TiHf₂Se₄Te₂, neutral V_Te defect (next to 1 Hf and 2 Ti) in a sheet, 27-atom supercell / MS-PBEl (remark: doubtful) / work function φ: 4.78 eV
(101) AgAu₄Mn surface in P4/mmm, #123, thickness t = 6.3 Å / BEEF-vdW (remark: not the ground state) / work function φ: 4.99 eV
(100) AgKF₅ surface in C2/m, #12, thickness t = 4.2 Å / r²SCAN+D3(BJ) / work function φ: 8.86 eV
Bi₂GaIn, (110) surface slab, ≈13-Å-thick layer with the outermost Bi substituted by Sb, indices in the ordered crystal's lattice basis / HSE03 / work function φ: 4.17 eV
(110) ZnMn₂V surface in P4/mmm, #123, thickness t = 6.2 Å / LDA (remark: doubtful) / work function φ: 4.79 eV
(110) AlAu₃Mn₂ surface in P4mm, #99, thickness t = 4.8 Å / HSE06 (remark: doubtful) / work function φ: 4.57 eV
(0001) Pb₃Ba surface in R3̄m, #166, thickness t = 14.3 Å / PBEsol / work function φ: 3.20 eV
YPd6Zn5, (010) film, about 12 Å thick ({110} on the underlying tetragonal axes), with Pt for the outermost Pd / MS1 / work function φ: 4.75 eV
(110) Ag₈Au surface in I4/mmm, #139, thickness t = 6.1 Å / LDA / work function φ: 4.70 eV
Pd₈Te, (110) surface slab, ≈12-Å-thick layer / HSE06 / work function φ: 4.96 eV
(100) BiMgCa surface in I4/mmm, #139, thickness t = 9.0 Å / PBEsol / work function φ: 3.67 eV
ZnRh, (110) surface slab, ≈10-Å-thick layer / OFR2 / work function φ: 4.83 eV
Au₃Sb₂, (0001) surface slab, ~8 Å thick, outermost Au replaced by Ni / PBEsol / work function φ: 4.41 eV
(110) Mn₂NbHf surface in Fm3̄m, #225, thickness t = 4.3 Å / HSE06 (remark: doubtful) / work function φ: 4.03 eV
CaMgAu4In2 in R-3m, (11-20) surface, 11.9 Å film / r²SCAN+SOC / work function φ: 4.08 eV
Sc6PtSe2 in P-62m, (10-10) surface, 6.5 Å film / HSE12s / work function φ: 3.18 eV
Sb2Te3, Pb substituting for Sb in a sheet, 25% Pb / LAK (remark: doubtful) / work function φ: 5.08 eV
(110) Fe₄Mn₃ surface in C2/m, #12, thickness t = 7.6 Å / PBEsol / work function φ: 4.72 eV
(001) FeSc₄Te surface in C2/c, #15, thickness t = 7.6 Å / r²SCAN+rVV10 / work function φ: 3.16 eV
(110) Ru₄NbTi₃ surface in P4/mmm, #123, thickness t = 10.8 Å / GAM / work function φ: 4.28 eV
(001) Ag₆Pd₂Mg surface in C2/m, #12, thickness t = 12.0 Å / SOGGA / work function φ: 4.52 eV
(101) Sc₃Y₄ surface in I4/mmm, #139, thickness t = 10.2 Å / HSE06 / work function φ: 3.22 eV
(001) RuY₃Ba surface in Pmma, #51, thickness t = 13.3 Å / BLYP / work function φ: 0.92 eV
beta-TcCl₃, 2D sheet, N = 2 layers / TASK / work function φ: 5.48 eV
(010) Zn₂Au₂Pd₅ surface in C2/m, #12, thickness t = 4.0 Å / PBEsol / work function φ: 5.16 eV
(100) V₃B₂ surface in P4/mbm, #127, thickness t = 8.5 Å / r2SCAN / work function φ: 4.12 eV
(010) Ag₂AsSe₃ surface in Imm2, #44, thickness t = 12.0 Å / BLYP / work function φ: 4.87 eV
(112̄0) Cu₂NiCo surface in R3m, #160, thickness t = 5.0 Å / HISS / work function φ: 4.27 eV
Ag2BrCl3 in Pm, sheet, 1 layer / HSE06+D3(BJ) (remark: doubtful) / work function φ: 7.30 eV
Zr₂O, (010) surface slab, ≈8-Å-thick layer / HSE06 / work function φ: 3.76 eV
(110) Al₂Co₃Ti₅ surface in P4/mmm, #123, thickness t = 4.0 Å / PBEsol / work function φ: 4.09 eV
(112̄0) CaBa₃ surface in P6̄m2, #187, thickness t = 4.2 Å / PBEsol (remark: doubtful: a label or description may not fit the structure that was computed) / work function φ: 2.40 eV